Q: What does HSE give for hexagonal AuMn4C2As in P-6m2 (remark: doubtful)?
A: The formation energy is 0.2 eV atom⁻¹.

Task: estimate the OFR2 result for WIrNi4 in F-43m (remark: doubtful: it includes the strain energy of another functional's geometry).
Answer: formation energy -0.1 eV atom⁻¹

Task: estimate the r²SCAN result for tetragonal TaFePb2O6 in P4/mmm (remark: not the ground state).
Answer: formation energy -2.0 eV atom⁻¹

Task: estimate the BEEF-vdW result for trigonal Al2Ni3PdHf2 in P3m1 (remark: doubtful: it includes the strain energy of another functional's geometry).
Answer: formation energy -0.6 eV atom⁻¹

Q: What does r2SCAN+rVV10 give for rhombohedral Sb4Se3Te3 in R-3m (remark: doubtful: it includes the strain energy of another functional's geometry)?
A: The formation energy is -0.2 eV atom⁻¹.

Task: estimate the BEEF-vdW result for CuScS2 in I-42d.
Answer: formation energy -1.2 eV atom⁻¹

Q: What does r²SCAN give for trigonal In2Zn2MgSr in P-3m1?
A: The formation energy is -0.3 eV atom⁻¹.

Q: What does HSE give for monoclinic Bi2CdS4 in C2/m?
A: The formation energy is -0.5 eV atom⁻¹.

Q: What does GGA-PBEsol give for monoclinic Ni5Co5Fe2 in C2/m?
A: The formation energy is 0.0 eV atom⁻¹.

Task: estimate the HSE result for cubic Ag3P in Pm-3m.
Answer: formation energy 0.1 eV atom⁻¹

Q: What does GGA-PBEsol give for hexagonal Al2ZnB6 in P6/mmm?
A: The formation energy is 0.0 eV atom⁻¹.

Task: estimate the rev-vdW-DF2 result for rhombohedral GeBiTe3 in R-3.
Answer: formation energy -0.1 eV atom⁻¹

Task: estimate the rev-vdW-DF2 result for orthorhombic Ti2ZrC3 in Immm (remark: doubtful: it includes the strain energy of another functional's geometry).
Answer: formation energy -0.9 eV atom⁻¹

Q: What does GGA-PBEsol give for tetragonal TlFe6Ge in P4/mmm?
A: The formation energy is 0.1 eV atom⁻¹.

Q: What does DFT-LDA give for monoclinic Li5PO5 in C2/m?
A: The formation energy is -2.3 eV atom⁻¹.

Task: estimate the GGA-PBEsol result for orthorhombic AlIn4As3Sb2 in Imm2.
Answer: formation energy -0.1 eV atom⁻¹

Q: What does TM give for Cu2Ge in Fm-3m (remark: doubtful: it includes the strain energy of another functional's geometry)?
A: The formation energy is 0.2 eV atom⁻¹.

Task: estimate the WC result for tetragonal Zn4PbSSe4 in I-4m2 (remark: doubtful: it includes the strain energy of another functional's geometry).
Answer: formation energy -0.6 eV atom⁻¹

Task: estimate the MACE-MPA-0 (machine-learned potential) result for chalcopyrite SnZnN2.
Answer: formation energy 0.0 eV atom⁻¹

Q: What does GGA-PBEsol give for L12 LaPd3 in Pm-3m?
A: The formation energy is -0.8 eV atom⁻¹.

Q: What does GGA-PBEsol give for tetragonal Bi4Ca4K2RbCs in I4mm?
A: The formation energy is -0.7 eV atom⁻¹.

Task: estimate the HSE result for D0a Pt3Nb (remark: doubtful: it includes the strain energy of another functional's geometry).
Answer: formation energy -0.8 eV atom⁻¹

Task: estimate the PBEsol+D3 result for tetragonal Al2ZnO4 in P-42m (remark: doubtful: it includes the strain energy of another functional's geometry).
Answer: formation energy -2.5 eV atom⁻¹
As measured, Al2ZnO4 (Fd-3m) has a formation enthalpy of -2071 kJ/mol (298 K).

Q: What does MS1 give for tetragonal Y4Ce4Ba in I4/mmm (remark: doubtful: it includes the strain energy of another functional's geometry)?
A: The formation energy is 0.3 eV atom⁻¹.

Q: What does MACE-MPA-0 (machine-learned potential) give for orthorhombic TiZr2HfN4 in Fmmm?
A: The formation energy is -1.7 eV atom⁻¹.

Q: What does r2SCAN+rVV10 give for trigonal Pb2RaP2 in P-3m1 (remark: doubtful: it includes the strain energy of another functional's geometry)?
A: The formation energy is -0.4 eV atom⁻¹.

Task: estimate the r²SCAN result for monoclinic LaBaBS4 in C2/m.
Answer: formation energy -1.8 eV atom⁻¹

Q: What does r²SCAN give for rhombohedral Zn3La4 in R-3?
A: The formation energy is -0.2 eV atom⁻¹.

Task: estimate the r2SCAN+rVV10 result for monoclinic CoTeBr in P2_1/m.
Answer: formation energy -0.4 eV atom⁻¹

Q: What does HSE give for orthorhombic PbAlPd6 in Amm2 (remark: doubtful: it includes the strain energy of another functional's geometry)?
A: The formation energy is -0.6 eV atom⁻¹.

Task: estimate the DFT-LDA result for cubic ReRb2Cl6 in Fm-3m (remark: doubtful: it includes the strain energy of another functional's geometry).
Answer: formation energy -1.5 eV atom⁻¹

Q: What does PET-OMAD-S (machine-learned potential) give for rock-salt HgS in Fm-3m (remark: doubtful: it includes the strain energy of another functional's geometry)?
A: The formation energy is -0.1 eV atom⁻¹.
When HgS (red, P3121) is measured, the formation enthalpy is -58.6 kJ/mol (298 K).